Computed values

At the r2SCAN-D4//PBE0-D3(BJ) level, the gas-phase reaction TiCp2Me2 + H2O → TiCp2Me(OH) + CH4 (remark: not checked against measurements) shows a reaction enthalpy at 298 K of -150.1 kJ/mol.

According to HSE06 ΔSCF, an Al atom (bonded to 5 O at 1.80 to 1.86 Å; 4.7 Å into the amorphous Al2O3 from the interface) in a stack of amorphous Al2O3 on the (11-20) surface of ZnO (remark: atoms' shifts narrowly missed their lab check; one small model of the interface; the frozen core made Al's shifts 12% off in test molecules) has an E_B − ⟨E_B⟩ for Al 2p (average taken inside the amorphous Al2O3) of -0.38 eV.

According to GGA-PBEsol, the band of the bend of CH bonded to two C and Ru (mixed with the bend of NH bonded to C and Ru; C-C stretch of CH bonded to two C and Ru; the 7th highest in wavenumber of 7 such; 5 modes per cell) at the reacting site after the step aniline → NHPh* + H* (aniline dissociates at a bond to H) on bare ruthenium (0001) substrate (1.0 nm² surface cell) (remark: not checked against measurements; the product may have lower forms) has an infrared intensity I_⊥ (per cell, field perpendicular to the surface plane) of 51 km/mol.

According to RPBE-D3//r2SCAN+rVV10, SiH4 at the β-Si3N4(0001) surface, 6.0 Si–H bonds and 6.0 NH per nm² (0.67 intact molecules per nm²) (remark: not checked against measurements) has an adsorption energy (negative if bound) of -0.25 eV.

According to ωB97M-V//ωB97X-D3(BJ), the gas-phase dissociation NbCl5(AsH3)⁺ (in loosely held pieces) → NbCl5⁺ + AsH3 (remark: not checked against measurements; DFT may falsely share the charge between the ion's pieces) has a dissociation energy D_0 of 1.44 eV.

According to ωB97M-V//ωB97X-D3(BJ), gaseous BeBr2 (name: beryllium dibromide) has a Br 4p component of the MO emptied upon vertical ionization of 100 % and a √⟨r²⟩ of the orbital emptied upon vertical ionization of 2.3 Å.

At the rev-vdW-DF2//r2SCAN+rVV10 level, NH2 adsorbed on a free monolayer of WSe2 (coverage 0.66 per nm², intact) (remark: not checked against measurements) shows an adsorption energy (negative if bound) of -0.26 eV.

According to HSE06-D3(BJ)//r2SCAN+rVV10, H2O adsorbed on a full inhibitor layer of methanesulfonic acid (bound by MeSO3H + OH* → CH3SO3* + H2O; 4.2 per nm²) on amorphous HfO2 with 6.7 OH/nm² (surface cell area 1.19 nm²) (remark: r2SCAN+rVV10 missed its lab check on layers' densities and losses; one patch of a glass that a learned potential made) has a ΔE_ads for the molecularly adsorbed state (negative = stable) of -0.85 eV.

At the LAK + Boltzmann transport with a constant relaxation time level, Y3Ag3Ga8 in Immm (r2SCAN structure, axes a < b < c) (remark: the same calculation in r2SCAN missed its lab check on Hall coefficients for a constant mean free path) shows a low-field ordinary Hall constant at 295 K for a field applied along the a direction (positive if hole-like) of -12.9 ×10⁻¹⁰ m³/C, an ordinary R_H (B ∥ b, B → 0, 295 K) of -5.19 ×10⁻¹⁰ m³/C, a low-field ordinary Hall coefficient R_H at 295 K for B ∥ c of -14.3 ×10⁻¹⁰ m³/C and a low-field ordinary Hall constant at 295 K, averaged over field directions (positive if hole-like) of -10.8 ×10⁻¹⁰ m³/C.

At the scalar-relativistic ωB97M-V level, a single gas-phase pair of neutral Ga and Ta atoms (for the lowest-energy unrestricted determinant found) (remark: unlike r2SCAN's) shows a net number of unpaired electrons at 0.35 Å of 0.00, a net number of unpaired electrons at 1.6 Å of 0.00, a net number of unpaired electrons at 1.8 Å of 0.00, a net number of unpaired electrons at 2 Å of 0.00 and a net number of unpaired electrons at 2.2 Å of 4.

According to PBE0-D3(BJ)//ωB97X-D3(BJ), the reactant complex of the gas-phase reaction Hf(N(CH3)2)3Cp + cyclo[OSiH2OSiH2] → Hf(OSiH2OSiH2N(CH3)2)(N(CH3)2)2Cp (singlet; second reactant: a molecular model of a siloxane ring of two Si; surface modeled: silica) (remark: not checked against measurements) has a ΔH(298 K) relative to separated reactants of -73.0 kJ/mol.

At the HSE06 level, interstitial O in a stack of monoclinic HfO2(010) between Pt(111) electrodes (9.6 Å from the electrode's outer plane at interface 2, in the monoclinic HfO2, 9.4×10¹³ per cm²) (remark: one site in one model; includes a false magnetism of the electrode) shows a formal charge state of the defect at the electrode's E_F of -2 e, a change in the electrode's Bader electron count caused by the defect of -0.82, a shortest interatomic distance from the O atom to a bonded neighbor, Hf of 2.08 Å and a net Bader charge of the O atom of -1.34 e.

At the rev-vdW-DF2 level, the elementary step AlH(CH3)2Br* + TiBr3* → Al(CH3)2Br* + TiHBr3* on the Al-terminated (110) surface of γ-TiAl (remark: this method missed its lab check; a bond is so stretched that an adsorbate may be little more than its pieces; close to its periodic image, so may depend on the cell's size; the barrier may be far too high, as the path may not begin at the reactant's lowest pose; only an estimate, as no saddle converged) shows an energy barrier measured from the isolated adsorbed reactants of 0.45 eV.

At the PBEsol ΔSCF on HSE06 geometries level, an O atom (bonded to 2 Si at 1.63 to 1.66 Å with an angle of 141°; 2.9 Å from the defect's centre; 0.7 Å into the Si from the interface) at interstitial H (charge 0; spin moment 1 μB; 0.1 Å into the Si from the interface) in a stack of model structure 2 for the SiO2-on-Si(001) system (remark: atoms' shifts narrowly missed their lab check; one small model of the interface; the mean of any spin-split line) shows a ΔBE (O 1s, same atom, with defect minus without) of 0.02 eV.

At the r²SCAN level, an O atom (bonded to 4 Zn; 2.66 Å from the defect) at an O vacancy holding one H (charge +1; as H on metal; the missing O was bonded to 1 In, 1 Ga and 2 Zn; nearest metals Ga at 1.8 Å, Zn at 2.0 Å, In at 2.1 Å, Zn at 2.7 Å and Zn at 3.0 Å) in amorphous In-Ga-Zn-O (In:Ga:Zn = 5:1:6) (remark: such values missed their lab check; a learned potential made the glass) shows a nuclear quadrupole coupling constant C_Q of ¹⁷O of -2.08 MHz and an EFG asymmetry parameter η of 0.72.

According to r2SCAN+rVV10, the band of the O-C stretch of CH3 bonded to O (the lower in wavenumber of 2 such; 2 modes per cell) at the reacting site after the step O-H* + Hf(OMe)4 → O-Hf(OMe)3* + MeOH on hydroxylated alpha-Al2O3 (0001) carrying 15.3 × 10¹⁴ bridging OH/cm² (1.4 nm² surface cell) (remark: such values missed their lab check in r2SCAN+rVV10; the product may have lower forms) has a harmonic frequency ω of the band's lowest-frequency mode of 1103 cm-1, a harmonic wave number of the uppermost mode in the band of 1122 cm-1, a harmonic infrared absorption frequency for surface-normal polarisation of 1122 cm-1 and a ν̃_harm for in-plane polarised light of 1107 cm-1.

At the GGA-PBEsol level, rutile-structured TiO2 with 2 aluminum substituted for titanium and 1 missing oxygen atom per 8 formula units (lowest-energy configuration found, (101) film coherently strained to MoO2, space group P1, ideal rutile axes) (remark: the same calculation in r2SCAN+rVV10 missed its lab check; the cell is polar, so this may be a frozen ferroelectric's response; r2SCAN+rVV10 missed a lab check of how strain shifts anatase's soft mode; undoped rutile TiO2 comes out much too soft) shows a soft TO mode frequency for E ∥ a of 94 cm-1, a soft-mode frequency ω_s in the b direction of 94 cm-1, a frequency of the c-polarised soft phonon of 94 cm-1, a soft-mode dielectric strength normalised to the sum over all polar phonons (E ∥ a) of 0.15, a soft-mode fraction of the ionic dielectric constant along b of 0.18 and a c-axis soft-mode contribution normalized to the c-axis ionic dielectric constant of 0.12.

At the RPBE//rev-vdW-DF2 level, CH3NH2* → CH3NH* + H* on Cu(111) shows a forward activation barrier from the adsorbed reactant of 1.73 eV and an E_TS − E(gas-phase reactant) of 1.53 eV.

At the r2SCAN+rVV10 level, one Kr atom in a-Si4O5N2 (most stable site in a single supercell, center 2.68 Å from the nearest unperturbed host atom, shortest guest–host distance d(Kr–O) = 2.88 Å, static) (remark: a learned potential made the glass) shows a harmonic vibrational frequency of the guest's highest mode with the glass atoms frozen of 140 cm-1, a harmonic vibrational frequency of the guest's 2nd highest mode with the glass atoms frozen of 60 cm-1 and a harmonic wavenumber ν̃ of the 3rd highest guest mode in a rigid glass matrix of 50 cm-1.

At the GGA-PBEsol level, a single Ag adatom on a pseudomorphic Ag bilayer on the W(110) surface (remark: the same calculation in r2SCAN+rVV10 missed its lab check on metal adatoms; the added element's arrangement is assumed) shows an E_ad, free-atom reference (negative for exothermic adsorption) of -2.461 eV.

At the r²SCAN level, a Ni dopant on a Ga site in 3C-gallium phosphide (remark: this charge state isn't settled) shows a nearest-neighbour Ni–P distance, charge state +1 of 2.18 Å and an off-centre displacement of the Ni atom at charge +1 of 0.13 Å.

At the PBEsol ΔSCF on r2SCAN+rVV10 geometries level, an N atom (in C6H16HfN2; bonded to 2 C and Hf; one of 2 alike) of the adsorbed product of the step O-H* + O-Hf(NEtMe)3* → (O)2Hf(NEtMe)2* + HNEtMe (earlier: Hf(NEtMe)4 binds at O-H and loses NEtMe as HNEtMe) on silicon (100) surface (2×1) whose dimers each carry one hydrogen atom and one OH group, with all the groups on the same side of the row (coverage 0.85 × 10¹⁴ cm⁻²) (remark: its lab check passed, but had no case like this; the product may have lower forms) shows a N 1s core ionization energy (relative to the vacuum level of the surface with no adsorbate, calibrated using one experimental peak) of 402.45 eV.

According to r2SCAN+rVV10, Zr-doped rocksalt AlN with Zr on 18.8% of cation sites and charge-compensating cation vacancies on 6.25% (stress-free, Al36Zr9N48 SQS supercell, one configuration) has a mean q_B(Al) of 2.53 e, a mean q_B(Zr) of 2.37 e and a mean q_B(N) of -2.34 e.

According to HSE06 on r2SCAN geometries, an O atom (bonded to 2 In and 1 Zn at 1.90 to 2.07 Å) in low-density amorphous InGaZnO4 (5.53 g/cm³) (quenched sample no. 8, free of defects) (remark: such values missed their lab check; a learned potential made the glass) has a nuclear quadrupole coupling constant C_Q of ¹⁷O of 5.46 MHz.